Computed values

At the r2SCAN level, Ba3Ag4Au4 [No. 71] shows a permittivity at 633 nm (ε1) of -5.7 and a permittivity at 633 nm (ε2) of 9.0.

According to r2SCAN, CaPt2Si [No. 180] has a permittivity at 633 nm (ε1) of 0.41 and a permittivity at 633 nm (ε2) of 11.

At the r2SCAN level, Mg2Pd3Hg [No. 65] shows a permittivity at 633 nm (ε1) of -8.7 and a permittivity at 633 nm (ε2) of 10.

According to r2SCAN, CaZn5 [No. 62] has a permittivity at 633 nm (ε1) of -3.2 and a permittivity at 633 nm (ε2) of 29.